DFT-PBEsol predicts that wurtzite AlAs in P63mc (on the lattice of GaAs) has a calculated direct gap E_g,dir of 1.756 eV. When unstrained AlAs (zincblende, F-43m) is measured, the smallest direct gap is 3.14 eV (300 K, transmission).
DFT-r2SCAN predicts that Bi2Se2ICl in Pmn2_1 (in the Bi2S2ICl lattice) has a calculated direct gap E_g,dir of 1.995 eV.
DFT-PBEsol predicts that MgInAlO4 in Imma (-2.25% isotropic strain within the (001) plane) has a calculated direct gap E_g,dir of 2.838 eV.
HSE06@PBE predicts that LiNbO2S in Cc ((001) biaxial strain, ε_∥ = +2.25%, ε_⊥ = 0) has a calculated direct gap E_g,dir of 1.979 eV.
GW (G0W0@PBE) gives cubic lithium sulphide a calculated direct gap E_g,dir of 6.021 eV.
DFT (LDA) gives CsKAgSbCl6 in P4/nmm a calculated direct gap E_g,dir of 1.958 eV.
DFT (LDA) predicts that Ba2SnTiO6 in P4mm has a calculated direct gap E_g,dir of 2.964 eV.
PBE0@PBE predicts that beta-quartz beryllium fluoride has a calculated direct gap E_g,dir of 11.22 eV.